Relaxed structures from a DFT study of Sn at the Σ11 (113)[1-10] symmetric tilt grain boundary in bcc Mo

They can include metastable forms and reference structures, such as a clean host or a free molecule. Learned potentials proposed many of the starting structures, and made any amorphous part.

A periodic cell (Mo167Sn), relaxed in r2SCAN with the first 24 atoms held:
168
Lattice="6.6838 7.3892 0 -6.6838 7.3892 0 0 0 27.1508" pbc="T T T"
Mo -1.114 4.393 0.204
Mo 3.342 4.393 0.204
Mo -5.57 7.175 0.159
Mo -1.114 7.175 0.159
Mo 3.342 7.175 0.159
Mo 1.114 11.782 0.204
Mo -1.114 1.754 0.411
Mo -3.342 9.143 0.411
Mo 1.114 9.143 0.411
Mo -3.342 6.43 1.465
Mo 1.114 6.43 1.465
Mo 5.57 6.43 1.465
Mo -3.342 3.718 1.669
Mo 1.114 3.717 1.669
Mo -1.114 11.107 1.669
Mo -5.57 8.432 25.178
Mo -1.114 8.432 25.178
Mo 3.342 8.432 25.178
Mo 1.114 3.627 25.896
Mo -1.114 11.016 25.896
Mo 3.342 11.016 25.896
Mo -3.342 6.364 26.037
Mo 1.114 6.364 26.037
Mo 5.57 6.364 26.037
Mo -5.57 8.519 2.284
Mo -1.113 8.52 2.282
Mo 3.342 8.519 2.284
Mo 3.341 5.719 2.75
Mo -1.115 5.719 2.751
Mo 1.114 13.109 2.75
Mo -1.115 3.077 3.083
Mo -3.342 10.467 3.085
Mo 1.113 10.466 3.085
Mo -3.341 7.795 3.655
Mo 1.114 7.795 3.655
Mo 5.57 7.795 3.657
Mo -3.342 5.049 4.145
Mo 1.114 5.049 4.145
Mo -1.114 12.439 4.144
Mo 1.115 2.409 4.57
Mo -1.113 9.798 4.571
Mo 3.344 9.799 4.57
Mo -5.569 7.093 5.071
Mo -1.113 7.094 5.068
Mo 3.343 7.093 5.071
Mo -1.113 4.407 5.548
Mo 3.343 4.407 5.544
Mo 1.115 11.796 5.545
Mo -1.113 1.741 5.989
Mo -3.341 9.13 5.994
Mo 1.115 9.13 5.993
Mo -3.341 6.434 6.479
Mo 1.117 6.434 6.479
Mo 5.572 6.432 6.478
Mo -3.34 3.741 6.966
Mo 1.115 3.741 6.967
Mo -1.112 11.13 6.963
Mo -5.571 8.448 7.442
Mo -1.112 8.445 7.445
Mo 3.346 8.448 7.442
Mo -1.112 5.747 7.92
Mo 3.344 5.744 7.925
Mo 1.116 13.133 7.925
Mo -1.111 3.081 8.389
Mo -3.338 10.466 8.382
Mo 1.115 10.466 8.383
Mo -3.341 7.792 8.839
Mo 1.116 7.793 8.839
Mo 5.572 7.793 8.834
Mo -3.343 5.07 9.344
Mo 1.119 5.071 9.344
Mo -1.112 12.461 9.35
Mo 1.121 2.443 9.804
Mo -1.111 9.833 9.795
Mo 3.34 9.833 9.802
Mo -5.558 7.078 10.244
Mo -1.112 7.071 10.244
Mo 3.335 7.079 10.244
Mo -1.111 4.401 10.845
Mo 3.351 4.409 10.884
Mo 1.111 11.798 10.883
Mo -1.111 1.742 11.178
Mo -3.339 9.16 11.176
Mo 1.118 9.16 11.177
Mo 5.573 6.344 11.573
Mo -3.364 6.355 11.588
Mo 1.14 6.353 11.588
Mo -3.343 3.743 12.303
Mo 1.121 3.742 12.303
Mo -1.112 11.143 12.318
Mo -5.567 8.396 12.457
Mo -1.111 8.439 12.452
Mo 3.345 8.397 12.457
Sn -1.11 5.62 13.747
Mo 5.572 7.535 13.736
Mo -3.364 7.644 13.747
Mo 1.144 7.645 13.747
Mo -1.113 2.822 13.765
Mo -3.342 10.382 13.768
Mo 1.118 10.383 13.769
Mo 3.327 5.607 13.922
Mo 1.131 12.997 13.918
Mo -5.567 8.364 15.042
Mo 3.347 8.364 15.043
Mo -1.109 8.379 15.063
Mo -3.333 3.687 15.236
Mo 1.111 3.689 15.236
Mo -1.111 11.073 15.232
Mo -3.354 6.298 15.909
Mo 1.13 6.298 15.909
Mo 5.573 6.285 15.9
Mo -1.111 1.672 16.338
Mo -3.343 9.096 16.339
Mo 1.121 9.096 16.34
Mo -1.111 4.34 16.679
Mo 3.349 4.337 16.654
Mo 1.113 11.726 16.655
Mo -5.555 7.004 17.244
Mo 3.332 7.004 17.244
Mo -1.112 7.004 17.268
Mo 1.118 2.365 17.719
Mo -1.11 9.753 17.731
Mo 3.344 9.755 17.72
Mo -3.342 4.997 18.169
Mo 1.118 4.998 18.169
Mo -1.112 12.39 18.156
Mo -3.344 7.713 18.672
Mo 1.121 7.713 18.672
Mo 5.572 7.71 18.671
Mo -1.111 3.003 19.128
Mo -3.338 10.39 19.137
Mo 1.115 10.39 19.136
Mo -1.111 5.666 19.593
Mo 3.345 5.663 19.582
Mo 1.115 13.052 19.582
Mo -5.572 8.362 20.065
Mo -1.112 8.362 20.069
Mo 3.347 8.362 20.064
Mo 1.116 3.66 20.552
Mo 3.344 11.049 20.553
Mo -1.112 11.05 20.555
Mo -3.343 6.346 21.034
Mo 1.117 6.346 21.034
Mo 5.571 6.343 21.032
Mo -1.112 1.658 21.525
Mo -3.34 9.047 21.521
Mo 1.116 9.047 21.521
Mo -1.113 4.32 21.971
Mo 3.342 4.321 21.974
Mo 1.115 11.709 21.973
Mo -5.569 6.995 22.43
Mo -1.112 6.995 22.434
Mo 3.343 6.995 22.43
Mo 1.115 2.323 22.94
Mo -1.113 9.713 22.941
Mo 3.344 9.712 22.94
Mo -3.343 4.946 23.388
Mo 1.115 4.947 23.388
Mo -1.114 12.338 23.387
Mo -3.342 7.704 23.835
Mo 1.114 7.705 23.836
Mo 5.57 7.704 23.834
Mo -1.113 2.983 24.477
Mo -3.342 10.371 24.474
Mo 1.113 10.372 24.475
Mo -1.113 5.626 24.768
Mo 3.343 5.627 24.769
Mo 1.115 13.016 24.769

A periodic cell (Mo167Sn), relaxed in r2SCAN with the first 24 atoms held:
168
Lattice="6.6838 7.3892 0 -6.6838 7.3892 0 0 0 27.1508" pbc="T T T"
Mo -1.114 4.393 0.204
Mo 3.342 4.393 0.204
Mo -5.57 7.175 0.159
Mo -1.114 7.175 0.159
Mo 3.342 7.175 0.159
Mo 1.114 11.782 0.204
Mo -1.114 1.754 0.411
Mo -3.342 9.143 0.411
Mo 1.114 9.143 0.411
Mo -3.342 6.43 1.465
Mo 1.114 6.43 1.465
Mo 5.57 6.43 1.465
Mo -3.342 3.718 1.669
Mo 1.114 3.717 1.669
Mo -1.114 11.107 1.669
Mo -5.57 8.432 25.178
Mo -1.114 8.432 25.178
Mo 3.342 8.432 25.178
Mo 1.114 3.627 25.896
Mo -1.114 11.016 25.896
Mo 3.342 11.016 25.896
Mo -3.342 6.364 26.037
Mo 1.114 6.364 26.037
Mo 5.57 6.364 26.037
Mo -5.569 8.529 2.277
Mo -1.114 8.526 2.279
Mo 3.342 8.526 2.279
Mo -1.114 5.728 2.75
Mo 3.341 5.727 2.75
Mo 1.113 13.118 2.752
Mo -1.114 3.086 3.084
Mo -3.343 10.475 3.083
Mo 1.113 10.476 3.082
Mo -3.342 7.807 3.656
Mo 1.115 7.808 3.653
Mo 5.57 7.807 3.656
Mo -3.341 5.062 4.144
Mo 1.114 5.064 4.144
Mo -1.115 12.452 4.144
Mo 1.115 2.425 4.572
Mo -1.114 9.816 4.569
Mo 3.344 9.815 4.569
Mo -5.57 7.111 5.062
Mo -1.114 7.114 5.066
Mo 3.343 7.113 5.066
Mo -1.115 4.43 5.546
Mo 3.344 4.43 5.546
Mo 1.115 11.816 5.547
Mo -1.11 1.762 5.995
Mo -3.345 9.151 5.994
Mo 1.115 9.154 5.987
Mo -3.344 6.458 6.486
Mo 1.116 6.457 6.481
Mo 5.576 6.458 6.486
Mo -3.338 3.767 6.966
Mo 1.116 3.771 6.961
Mo -1.115 11.156 6.967
Mo -5.568 8.477 7.441
Mo -1.114 8.478 7.437
Mo 3.345 8.477 7.437
Mo -1.116 5.782 7.912
Mo 3.347 5.782 7.913
Mo 1.115 13.168 7.921
Mo -1.114 3.11 8.379
Mo -3.336 10.5 8.379
Mo 1.117 10.499 8.388
Mo -3.336 7.82 8.844
Mo 1.117 7.837 8.823
Mo 5.567 7.821 8.844
Mo -3.344 5.104 9.35
Mo 1.116 5.109 9.329
Mo -1.108 12.493 9.35
Mo 1.116 2.456 9.776
Mo -1.107 9.866 9.803
Mo 3.339 9.866 9.803
Mo -5.567 7.106 10.25
Mo -1.119 7.133 10.239
Mo 3.352 7.133 10.239
Mo -1.157 4.469 10.823
Mo 3.389 4.468 10.824
Mo 1.117 11.828 10.896
Mo -1.091 1.817 11.194
Mo -3.359 9.205 11.194
Mo 1.117 9.196 11.185
Mo 1.117 6.449 11.542
Mo -3.344 6.371 11.598
Mo 5.577 6.37 11.598
Mo -3.35 3.796 12.326
Mo -1.1 11.184 12.325
Sn 1.115 3.858 12.433
Mo -5.568 8.366 12.472
Mo -1.124 8.439 12.457
Mo 3.359 8.441 12.458
Mo -3.344 7.62 13.731
Mo 1.119 7.634 13.714
Mo 5.579 7.618 13.731
Mo -1.193 2.973 13.849
Mo -3.261 10.361 13.847
Mo 1.115 10.388 13.785
Mo 1.114 13.028 14.024
Mo -1.14 5.658 14.127
Mo 3.373 5.657 14.122
Mo -1.1 8.335 15.046
Mo 3.336 8.335 15.047
Mo -5.566 8.337 15.07
Mo 1.118 3.639 15.307
Mo -1.096 11.044 15.262
Mo 3.328 11.045 15.264
Mo 1.116 6.247 15.846
Mo 5.567 6.25 15.861
Mo -3.335 6.25 15.86
Mo -1.123 1.65 16.345
Mo -3.327 9.039 16.346
Mo 1.117 9.038 16.346
Mo -1.114 4.3 16.7
Mo 3.348 4.3 16.7
Mo 1.117 11.691 16.687
Mo 3.341 6.97 17.249
Mo -5.567 6.973 17.252
Mo -1.108 6.969 17.25
Mo 1.117 2.327 17.739
Mo -1.107 9.709 17.739
Mo 3.342 9.71 17.74
Mo -3.342 4.965 18.159
Mo 1.116 4.966 18.164
Mo -1.111 12.354 18.159
Mo -3.341 7.669 18.662
Mo 1.116 7.666 18.66
Mo 5.572 7.669 18.663
Mo -1.113 2.968 19.142
Mo -3.338 10.357 19.142
Mo 1.116 10.358 19.14
Mo -1.113 5.637 19.591
Mo 3.344 5.637 19.591
Mo 1.116 13.027 19.592
Mo -5.569 8.333 20.078
Mo -1.111 8.332 20.076
Mo 3.341 8.332 20.076
Mo 1.115 3.635 20.559
Mo -1.111 11.025 20.559
Mo 3.343 11.025 20.559
Mo -3.34 6.319 21.033
Mo 1.115 6.319 21.036
Mo 5.57 6.319 21.032
Mo -1.113 1.633 21.52
Mo -3.339 9.022 21.519
Mo 1.116 9.021 21.518
Mo -1.114 4.301 21.978
Mo 3.343 4.3 21.978
Mo 1.114 11.689 21.977
Mo -5.569 6.979 22.434
Mo -1.112 6.977 22.435
Mo 3.343 6.977 22.435
Mo 1.115 2.31 22.945
Mo -1.113 9.698 22.944
Mo 3.343 9.699 22.944
Mo -3.342 4.935 23.39
Mo 1.114 4.934 23.39
Mo -1.114 12.324 23.39
Mo -3.341 7.691 23.833
Mo 1.114 7.692 23.834
Mo 5.571 7.691 23.833
Mo -1.115 2.972 24.475
Mo -3.342 10.362 24.474
Mo 1.114 10.362 24.475
Mo -1.113 5.62 24.771
Mo 3.343 5.62 24.771
Mo 1.115 13.009 24.771

A periodic cell (Mo167Sn), relaxed in r2SCAN with the first 24 atoms held:
168
Lattice="6.6838 7.3892 0 -6.6838 7.3892 0 0 0 27.1508" pbc="T T T"
Mo -1.114 4.393 0.204
Mo 3.342 4.393 0.204
Mo -5.57 7.175 0.159
Mo -1.114 7.175 0.159
Mo 3.342 7.175 0.159
Mo 1.114 11.782 0.204
Mo -1.114 1.754 0.411
Mo -3.342 9.143 0.411
Mo 1.114 9.143 0.411
Mo -3.342 6.43 1.465
Mo 1.114 6.43 1.465
Mo 5.57 6.43 1.465
Mo -3.342 3.718 1.669
Mo 1.114 3.717 1.669
Mo -1.114 11.107 1.669
Mo -5.57 8.432 25.178
Mo -1.114 8.432 25.178
Mo 3.342 8.432 25.178
Mo 1.114 3.627 25.896
Mo -1.114 11.016 25.896
Mo 3.342 11.016 25.896
Mo -3.342 6.364 26.037
Mo 1.114 6.364 26.037
Mo 5.57 6.364 26.037
Mo -5.569 8.524 2.285
Mo -1.114 8.524 2.284
Mo 3.341 8.524 2.285
Mo -1.114 5.728 2.747
Mo 3.341 5.726 2.751
Mo 1.113 13.115 2.751
Mo -1.115 3.084 3.095
Mo -3.342 10.475 3.086
Mo 1.113 10.475 3.086
Mo 5.569 7.807 3.645
Mo -3.342 7.806 3.654
Mo 1.114 7.807 3.654
Mo -3.344 5.063 4.144
Mo 1.114 5.063 4.145
Mo -1.114 12.449 4.148
Mo 1.112 2.422 4.574
Mo -1.114 9.815 4.567
Mo 3.345 9.811 4.574
Mo -5.574 7.109 5.078
Mo -1.114 7.105 5.075
Mo 3.347 7.109 5.077
Mo -1.114 4.424 5.539
Mo 3.34 4.422 5.55
Mo 1.115 11.811 5.55
Mo -1.114 1.757 6.007
Mo -3.343 9.147 5.992
Mo 1.114 9.147 5.993
Mo -3.344 6.456 6.473
Mo 1.117 6.456 6.474
Mo 5.57 6.459 6.474
Mo -3.345 3.76 6.956
Mo 1.118 3.761 6.957
Mo -1.113 11.152 6.974
Mo -5.569 8.468 7.449
Mo -1.113 8.481 7.422
Mo 3.34 8.467 7.448
Mo -1.113 5.759 7.914
Mo 3.341 5.765 7.933
Mo 1.117 13.154 7.933
Mo -1.112 3.099 8.379
Mo -3.339 10.488 8.392
Mo 1.114 10.488 8.391
Mo -3.352 7.828 8.832
Mo 1.125 7.827 8.833
Mo 5.571 7.804 8.848
Mo -3.366 5.103 9.318
Mo 1.139 5.104 9.318
Mo -1.114 12.493 9.356
Mo 1.109 2.475 9.806
Mo -1.112 9.861 9.805
Mo 3.35 9.864 9.805
Mo -1.113 7.171 10.194
Mo -5.565 7.1 10.251
Mo 3.339 7.1 10.251
Mo 3.361 4.42 10.905
Mo 1.099 11.808 10.905
Sn -1.113 4.523 11.092
Mo -1.114 1.73 11.198
Mo -3.334 9.171 11.189
Mo 1.108 9.171 11.189
Mo -3.342 6.356 11.587
Mo 1.118 6.356 11.587
Mo 5.572 6.353 11.608
Mo -1.112 11.159 12.337
Mo 1.228 3.755 12.399
Mo 3.231 11.144 12.399
Mo -5.555 8.406 12.455
Mo -1.112 8.412 12.464
Mo 3.329 8.406 12.455
Mo -3.349 7.617 13.724
Mo 1.127 7.615 13.725
Mo 5.573 7.632 13.734
Mo -1.114 3.01 13.807
Mo -3.323 10.388 13.8
Mo 1.099 10.388 13.801
Mo 3.356 5.654 14.072
Mo 1.102 13.043 14.072
Mo -1.114 5.662 14.197
Mo -1.11 8.339 15.046
Mo -5.563 8.354 15.04
Mo 3.342 8.354 15.04
Mo 1.126 3.666 15.278
Mo -1.112 11.057 15.27
Mo 3.334 11.055 15.278
Mo -3.347 6.262 15.865
Mo 1.125 6.262 15.866
Mo 5.572 6.261 15.857
Mo -1.111 1.68 16.331
Mo -3.338 9.049 16.346
Mo 1.116 9.049 16.345
Mo -1.11 4.313 16.695
Mo 3.351 4.304 16.682
Mo 1.111 11.694 16.683
Mo -5.572 6.984 17.244
Mo 3.349 6.984 17.243
Mo -1.111 6.984 17.256
Mo 1.118 2.334 17.736
Mo -1.111 9.717 17.737
Mo 3.346 9.723 17.737
Mo -3.342 4.978 18.166
Mo 1.118 4.979 18.166
Mo -1.112 12.367 18.164
Mo -3.341 7.679 18.663
Mo 1.118 7.679 18.663
Mo 5.572 7.678 18.66
Mo -1.111 2.978 19.138
Mo -3.339 10.366 19.14
Mo 1.116 10.367 19.14
Mo -1.112 5.645 19.589
Mo 3.345 5.644 19.586
Mo 1.115 13.034 19.586
Mo -5.569 8.341 20.073
Mo -1.112 8.341 20.077
Mo 3.344 8.341 20.073
Mo 1.116 3.643 20.558
Mo -1.112 11.032 20.556
Mo 3.343 11.033 20.558
Mo -3.342 6.327 21.034
Mo 1.116 6.328 21.034
Mo 5.571 6.328 21.032
Mo -1.112 1.64 21.517
Mo -3.34 9.03 21.519
Mo 1.116 9.03 21.52
Mo -1.113 4.308 21.977
Mo 3.343 4.307 21.977
Mo 1.113 11.697 21.977
Mo -5.569 6.983 22.432
Mo -1.113 6.982 22.434
Mo 3.344 6.983 22.432
Mo 1.115 2.313 22.943
Mo -1.113 9.703 22.944
Mo 3.344 9.703 22.943
Mo -3.343 4.938 23.39
Mo 1.115 4.938 23.389
Mo -1.114 12.327 23.389
Mo -3.342 7.696 23.835
Mo 1.115 7.697 23.835
Mo 5.57 7.696 23.835
Mo -1.115 2.975 24.473
Mo -3.342 10.364 24.475
Mo 1.114 10.364 24.475
Mo -1.113 5.622 24.77
Mo 3.343 5.622 24.77
Mo 1.115 13.011 24.77

A periodic cell (Mo167Sn), relaxed in r2SCAN with the first 24 atoms held:
168
Lattice="6.6838 7.3892 0 -6.6838 7.3892 0 0 0 27.1508" pbc="T T T"
Mo -1.114 4.393 0.204
Mo 3.342 4.393 0.204
Mo -5.57 7.175 0.159
Mo -1.114 7.175 0.159
Mo 3.342 7.175 0.159
Mo 1.114 11.782 0.204
Mo -1.114 1.754 0.411
Mo -3.342 9.143 0.411
Mo 1.114 9.143 0.411
Mo -3.342 6.43 1.465
Mo 1.114 6.43 1.465
Mo 5.57 6.43 1.465
Mo -3.342 3.718 1.669
Mo 1.114 3.717 1.669
Mo -1.114 11.107 1.669
Mo -5.57 8.432 25.178
Mo -1.114 8.432 25.178
Mo 3.342 8.432 25.178
Mo 1.114 3.627 25.896
Mo -1.114 11.016 25.896
Mo 3.342 11.016 25.896
Mo -3.342 6.364 26.037
Mo 1.114 6.364 26.037
Mo 5.57 6.364 26.037
Mo -5.57 8.511 2.286
Mo -1.114 8.51 2.285
Mo 3.343 8.511 2.286
Mo -1.114 5.709 2.749
Mo 3.342 5.709 2.749
Mo 1.113 13.098 2.748
Mo -1.115 3.063 3.085
Mo -3.343 10.452 3.083
Mo 1.113 10.452 3.083
Mo -3.342 7.778 3.658
Mo 1.115 7.778 3.658
Mo 5.57 7.778 3.659
Mo -3.342 5.031 4.142
Mo 1.115 5.031 4.142
Mo -1.114 12.421 4.142
Mo 1.115 2.391 4.567
Mo -1.113 9.779 4.566
Mo 3.343 9.78 4.567
Mo -5.569 7.07 5.069
Mo -1.113 7.07 5.068
Mo 3.343 7.07 5.069
Mo -1.114 4.383 5.54
Mo 3.343 4.382 5.54
Mo 1.113 11.771 5.541
Mo -1.113 1.711 6
Mo -3.342 9.1 5.997
Mo 1.115 9.1 5.997
Mo -3.341 6.401 6.48
Mo 1.117 6.402 6.48
Mo 5.571 6.402 6.483
Mo -3.341 3.709 6.959
Mo 1.116 3.71 6.959
Mo -1.113 11.098 6.961
Mo -5.569 8.408 7.437
Mo -1.113 8.408 7.433
Mo 3.343 8.408 7.437
Mo -1.112 5.71 7.92
Mo 3.345 5.709 7.924
Mo 1.115 13.098 7.923
Mo -1.111 3.038 8.379
Mo -3.339 10.426 8.378
Mo 1.116 10.426 8.378
Mo -3.342 7.737 8.851
Mo 1.117 7.737 8.851
Mo 5.571 7.735 8.854
Mo -3.343 5.031 9.347
Mo 1.118 5.031 9.348
Mo -1.112 12.42 9.351
Mo 1.116 2.386 9.78
Mo -1.111 9.769 9.78
Mo 3.345 9.775 9.78
Mo -5.574 7.035 10.265
Mo -1.112 7.034 10.252
Mo 3.35 7.035 10.265
Mo 3.351 4.349 10.835
Mo -1.11 4.36 10.822
Mo 1.11 11.74 10.834
Mo -1.111 1.723 11.184
Mo -3.338 9.091 11.169
Mo 1.116 9.091 11.17
Mo -3.349 6.302 11.636
Mo 1.126 6.302 11.636
Mo 5.572 6.301 11.648
Mo 1.127 3.701 12.238
Mo -1.112 11.092 12.244
Mo 3.333 11.091 12.237
Mo -5.564 8.389 12.473
Mo -1.112 8.372 12.467
Mo 3.342 8.389 12.473
Mo -1.115 5.676 13.321
Mo 3.356 5.662 13.459
Mo 1.103 13.051 13.457
Mo -1.113 3.02 13.708
Mo -3.321 10.391 13.714
Mo 1.097 10.392 13.713
Mo -3.349 7.616 13.783
Mo 1.127 7.616 13.782
Mo 5.573 7.639 13.772
Mo 1.229 3.724 15.118
Mo -5.554 8.383 15.06
Mo -1.11 8.386 15.051
Mo 3.331 8.383 15.06
Mo 3.23 11.114 15.118
Mo -1.111 11.127 15.18
Mo -3.342 6.321 15.917
Mo 1.118 6.321 15.917
Mo 5.571 6.319 15.894
Mo -1.114 1.691 16.318
Mo -3.334 9.132 16.326
Mo 1.109 9.131 16.326
Sn -1.113 4.481 16.426
Mo 3.362 4.376 16.61
Mo 1.097 11.765 16.61
Mo 3.34 7.049 17.253
Mo -5.564 7.05 17.253
Mo -1.112 7.122 17.314
Mo 1.112 2.422 17.714
Mo -1.112 9.811 17.714
Mo 3.349 9.812 17.715
Mo -3.368 5.049 18.192
Mo 1.141 5.049 18.192
Mo -1.113 12.44 18.154
Mo 5.572 7.744 18.666
Mo -3.35 7.769 18.682
Mo 1.125 7.769 18.681
Mo -1.113 3.038 19.14
Mo -3.338 10.427 19.127
Mo 1.113 10.427 19.128
Mo -1.113 5.692 19.591
Mo 3.34 5.699 19.573
Mo 1.117 13.088 19.574
Mo -5.568 8.398 20.062
Mo -1.112 8.412 20.088
Mo 3.341 8.398 20.062
Mo -1.113 11.086 20.542
Mo 1.119 3.693 20.56
Mo 3.34 11.083 20.561
Mo -3.343 6.38 21.039
Mo 1.116 6.38 21.039
Mo 5.571 6.384 21.039
Mo -1.113 1.686 21.509
Mo -3.341 9.076 21.525
Mo 1.115 9.076 21.525
Mo -1.114 4.347 21.978
Mo 3.341 4.345 21.967
Mo 1.116 11.735 21.968
Mo -5.574 7.02 22.422
Mo -1.114 7.014 22.425
Mo 3.348 7.019 22.422
Mo 1.113 2.343 22.939
Mo -1.113 9.737 22.946
Mo 3.345 9.732 22.938
Mo -3.344 4.968 23.386
Mo 1.115 4.969 23.386
Mo -1.114 12.354 23.383
Mo -3.341 7.722 23.839
Mo 1.115 7.722 23.839
Mo 5.57 7.723 23.848
Mo -1.114 2.995 24.462
Mo -3.342 10.386 24.474
Mo 1.114 10.386 24.475
Mo -1.113 5.638 24.771
Mo 3.342 5.635 24.767
Mo 1.114 13.024 24.767

A periodic cell (Mo167Sn), relaxed in r2SCAN with the first 24 atoms held:
168
Lattice="6.6838 7.3892 0 -6.6838 7.3892 0 0 0 27.1508" pbc="T T T"
Mo -1.114 4.393 0.204
Mo 3.342 4.393 0.204
Mo -5.57 7.175 0.159
Mo -1.114 7.175 0.159
Mo 3.342 7.175 0.159
Mo 1.114 11.782 0.204
Mo -1.114 1.754 0.411
Mo -3.342 9.143 0.411
Mo 1.114 9.143 0.411
Mo -3.342 6.43 1.465
Mo 1.114 6.43 1.465
Mo 5.57 6.43 1.465
Mo -3.342 3.718 1.669
Mo 1.114 3.717 1.669
Mo -1.114 11.107 1.669
Mo -5.57 8.432 25.178
Mo -1.114 8.432 25.178
Mo 3.342 8.432 25.178
Mo 1.114 3.627 25.896
Mo -1.114 11.016 25.896
Mo 3.342 11.016 25.896
Mo -3.342 6.364 26.037
Mo 1.114 6.364 26.037
Mo 5.57 6.364 26.037
Mo -5.57 8.515 2.284
Mo -1.114 8.516 2.283
Mo 3.342 8.516 2.283
Mo -1.114 5.715 2.749
Mo 3.341 5.715 2.749
Mo 1.114 13.105 2.749
Mo -1.114 3.07 3.084
Mo -3.342 10.459 3.084
Mo 1.113 10.46 3.084
Mo -3.341 7.786 3.657
Mo 1.115 7.786 3.657
Mo 5.57 7.786 3.656
Mo -3.341 5.042 4.142
Mo 1.114 5.04 4.145
Mo -1.114 12.431 4.143
Mo 1.115 2.401 4.566
Mo -1.113 9.79 4.566
Mo 3.343 9.79 4.566
Mo -5.568 7.084 5.069
Mo -1.113 7.083 5.068
Mo 3.343 7.084 5.068
Mo -1.113 4.395 5.542
Mo 3.341 4.396 5.542
Mo 1.114 11.787 5.539
Mo -1.113 1.726 5.998
Mo -3.341 9.116 5.998
Mo 1.115 9.115 5.995
Mo -3.339 6.418 6.48
Mo 1.116 6.416 6.482
Mo 5.571 6.419 6.48
Mo -3.339 3.727 6.957
Mo 1.115 3.724 6.966
Mo -1.114 11.117 6.957
Mo -5.569 8.428 7.437
Mo -1.111 8.427 7.434
Mo 3.341 8.427 7.434
Mo -1.111 5.727 7.923
Mo 3.343 5.728 7.923
Mo 1.116 13.12 7.922
Mo -1.111 3.058 8.378
Mo -3.34 10.447 8.379
Mo 1.117 10.456 8.364
Mo -3.34 7.761 8.85
Mo 1.116 7.759 8.85
Mo 5.572 7.761 8.85
Mo -1.116 12.444 9.349
Mo -3.337 5.055 9.35
Mo 1.116 5.05 9.36
Mo 1.117 2.405 9.792
Mo -1.116 9.805 9.776
Mo 3.349 9.805 9.776
Mo -5.567 7.065 10.26
Mo -1.104 7.06 10.254
Mo 3.337 7.06 10.255
Mo -1.104 4.383 10.847
Mo 3.338 4.383 10.846
Mo 1.118 11.787 10.832
Mo 1.118 9.158 11.13
Mo -1.115 1.728 11.177
Mo -3.334 9.117 11.177
Mo -3.332 6.33 11.626
Mo 5.566 6.329 11.626
Mo 1.116 6.336 11.656
Mo 1.117 3.722 12.249
Mo -3.341 3.739 12.253
Mo -1.11 11.127 12.252
Mo -5.567 8.403 12.483
Mo -1.112 8.424 12.462
Mo 3.347 8.423 12.462
Mo -1.117 5.655 13.422
Mo 3.348 5.654 13.42
Mo 1.116 13.056 13.508
Mo -1.133 2.986 13.722
Mo 1.118 7.81 13.674
Mo -3.318 10.377 13.721
Mo 1.117 10.448 13.711
Mo -3.324 7.608 13.771
Mo 5.56 7.606 13.771
Mo -5.567 8.34 15.063
Mo -1.113 8.386 15.077
Mo 3.348 8.386 15.078
Mo 1.114 3.551 15.168
Mo -3.338 3.739 15.19
Mo -1.112 11.13 15.188
Sn 1.115 6.226 15.751
Mo -3.328 6.309 15.911
Mo 5.561 6.31 15.912
Mo -1.126 1.712 16.333
Mo -3.325 9.102 16.333
Mo 1.116 9.143 16.34
Mo -1.097 4.356 16.621
Mo 3.328 4.355 16.621
Mo 1.116 11.759 16.614
Mo -5.567 7.033 17.274
Mo -1.14 7.041 17.309
Mo 3.372 7.04 17.308
Mo 1.117 2.361 17.726
Mo -1.116 9.803 17.718
Mo 3.351 9.803 17.718
Mo -3.344 5.018 18.156
Mo 1.114 4.994 18.207
Mo -1.109 12.406 18.155
Mo -3.329 7.731 18.675
Mo 1.116 7.727 18.653
Mo 5.561 7.731 18.676
Mo -1.119 3.016 19.128
Mo -3.334 10.406 19.128
Mo 1.117 10.416 19.138
Mo -1.114 5.679 19.593
Mo 3.345 5.679 19.592
Mo 1.116 13.07 19.573
Mo -5.568 8.388 20.079
Mo -1.112 8.389 20.081
Mo 3.343 8.388 20.081
Mo 1.116 3.671 20.557
Mo -1.111 11.065 20.552
Mo 3.342 11.065 20.553
Mo -3.337 6.358 21.035
Mo 1.116 6.364 21.039
Mo 5.568 6.358 21.034
Mo -1.111 1.669 21.515
Mo -3.341 9.057 21.515
Mo 1.116 9.054 21.509
Mo -1.111 4.331 21.97
Mo 3.34 4.33 21.97
Mo 1.115 11.722 21.975
Mo -5.569 7.002 22.431
Mo -1.114 7.007 22.43
Mo 3.343 7.007 22.429
Mo -1.112 9.724 22.945
Mo 3.342 9.723 22.945
Mo 1.115 2.334 22.952
Mo -3.343 4.955 23.387
Mo 1.114 4.956 23.383
Mo -1.113 12.345 23.386
Mo -3.341 7.711 23.838
Mo 1.114 7.714 23.839
Mo 5.569 7.711 23.838
Mo -1.114 2.988 24.469
Mo -3.343 10.378 24.469
Mo 1.114 10.376 24.471
Mo -1.113 5.629 24.769
Mo 3.342 5.629 24.768
Mo 1.114 13.019 24.77
